Computed values

At the RPBE//r2SCAN+rVV10 level, the reaction Mn(iPr-amd)2 → Mn(iPr-amd)* + iPr-amd* (Mn(iPr-amd)2 = bis(N,N'-diisopropylacetamidinato)manganese) on clean TiN(100) surface (A = 1.78 nm² per cell) (remark: r2SCAN+rVV10 missed its lab check on barriers; from a constrained structure, not a true saddle) shows a reaction barrier from the adsorbed state of 0.81 eV and a ΔE‡ relative to the separated reactants of 2.73 eV.
At the HSE06-D3(BJ)//r2SCAN+rVV10 level, the reaction O-H* + Hf(OiPr)4 → O-Hf(OiPr)3* + iPrOH (Hf(OiPr)4 = tetraisopropoxohafnium) at a full inhibitor layer of bis(dimethylamino)dimethylsilane (bound by SiMe2(NMe2)2 + H* → SiC4H12N* + C2H7N; 1.7 per nm²), less one molecule per cell, on OH-terminated amorphous HfO2 (6.7 OH nm⁻²) (A = 1.19 nm² per cell) (remark: not checked against measurements; crowded by its periodic images; one patch of a glass that a learned potential made) shows a reaction barrier from the adsorbed state of 0.33 eV.